According to r2SCAN+U, Mo2O3 in R-3c has a net magnetization of 0.0 μB per atom. According to r²SCAN, La3Rh4Ge4 in Immm has a net magnetization of 0.0 μB per atom. At the r2SCAN+rVV10 level, RhInSb in Cmce shows a net magnetization of 0.0 μB per atom. According to r2SCANh, ZrPdSn in F4̄3m has a net magnetization of 0.0 μB per atom. According to r²SCAN, Ba₅Si₈O₂₁ in C2/c has a net magnetization of 0.0 μB per atom. At the r2SCAN+rVV10 level, ordered In₀.₅Al₀.₅N in Pna2₁ shows a net magnetization of 0.0 μB per atom. According to r²SCAN, Ti₅Ir in C2/m (remark: the magnetic order is undecided) has a net magnetization of 0.0 μB per atom. At the HSEsol level, Ga₂BiP in I4̄2d shows a net magnetization of 0.0 μB per atom. According to r²SCAN, Ti₂Ag in I4/mmm has a net magnetization of 0.0 μB per atom. According to r²SCAN, tricalcium aluminate in R3̄ has a net magnetization of 0.0 μB per atom. At the r²SCAN level, La2YO3 in P-3m1 shows a net magnetization of 0.0 μB per atom. According to r²SCAN, La₃In₂ in Immm has a net magnetization of 0.0 μB per atom.